α-aluminum(III) oxide, P dopant on an Al site, charge +1, spin 1/2, about C3 symmetry, nucleus: Al with 6 O at 1.82 to 2.11 Å, 3.42 Å from the atom with the most spin, mean of 3 alike by hybrid DFT (HSE06) (remark: this charge is never the stable one) -> ²⁷Al C_Q 4.80 MHz, η 0.25, spin-up minus spin-down electron count in the atom's Voronoi cell 0.003 electrons, s contribution to the site's PAW-sphere spin magnetisation 0.001 electrons, spin-up minus spin-down p occupation in the atom's PAW sphere 0.001 electrons, integrated d spin density inside the atomic PAW sphere 0.001 electrons
AlN (aluminium nitride), Cl dopant on a N site, charge -1, spin 1/2, about Cs symmetry, nucleus: Al with 3 N at 1.88 to 1.97 Å and 1 Cl at 2.36 Å, 2.94 Å from the atom with the most spin, mean of 2 alike by hybrid DFT (HSE06) -> ²⁷Al C_Q 8.10 MHz, η 0.88, spin-up minus spin-down electron count in the atom's Voronoi cell 0.141 electrons, s contribution to the site's PAW-sphere spin magnetisation 0.024 electrons, spin-up minus spin-down p occupation in the atom's PAW sphere 0.032 electrons, integrated d spin density inside the atomic PAW sphere 0.007 electrons